First-principles data

When hexagonal MoRu(11-20) surface (space group P-6m2, hexagonal) (4.1 Å slab) is calculated with DFT (PBE), the electron work function is 4.10 eV.

We ran DFT (PBEsol) on orthorhombic ordered Ta0.5Nb0.5As0.5P0.5(010) surface (space group Imm2, orthorhombic) (5.1 Å slab) and found that its electron work function is 4.54 eV.

We ran DFT (PBEsol) on substitutional antimony on the selenium site (next to 2 Pt and 1 Zr) in a sheet of ZrPt2Se3Te3 (with 16.7% antimony) (remark: doubtful) and found that its electron work function is 4.67 eV.

We ran DFT (PBE) on neutral antisite tin on the sulfur sublattice in a sheet of HfSnS2Se2 (supercell of 36 atoms) (remark: doubtful) and found that its electron work function is 5.47 eV.

When the (010) surface of ZrGe2 (space group Cmcm) (7.4 Å film) is calculated with DFT (PBEsol), the electron work function is 4.12 eV.

When the (10-11) surface of RuIr (space group P-3m1) (9.1 Å film) is calculated with DFT (PBE), the electron work function is 4.67 eV.

When delta′-Ti2N(110) surface (space group I4_1/amd, tetragonal) (7.3 Å slab) is calculated with DFT-LDA, the electron work function is 2.93 eV.

We ran DFT (PBEsol) on orthorhombic Ta2NbGe4Si2(001) surface (space group C222, orthorhombic) (13.4 Å slab) and found that its electron work function is 4.37 eV.

When a sheet of monoclinic CuFeCl4 (space group C2/m, monoclinic) (1-layer-thick film) is calculated with rev-vdW-DF2, the electron work function is 6.38 eV.

We ran DFT (PBE) on tetragonal LaIrGe3(100) surface (space group I4mm, tetragonal) (11.2 Å slab) and found that its electron work function is 3.96 eV.

When orthorhombic MnFe2Co(010) surface (space group Imm2, orthorhombic) (6.0 Å slab) is calculated with DFT (PBE), the electron work function is 4.72 eV.

When orthorhombic FeSbAs(100) surface (space group Pmn2_1, orthorhombic) (7.6 Å slab) is calculated with DFT (r2SCAN) (remark: doubtful), the electron work function is 4.49 eV.

When a sheet of TlGaSeTe (space group R3m) (3 layers) is calculated with PBE+D3(BJ) (remark: doubtful), the electron work function is 4.55 eV.

We ran DFT (r2SCAN) on the (11-20) surface of TaNbC2 (space group P-6m2) (6.1 Å film) and found that its electron work function is 3.79 eV.

When monoclinic Ni3In2Bi2(110) surface (space group C2/m, monoclinic) (11.9 Å slab) is calculated with DFT (PBE), the electron work function is 4.14 eV.

We ran DFT (PBE) on the (010) surface of VCoSi (space group Pnma) (5.3 Å film) and found that its electron work function is 4.67 eV.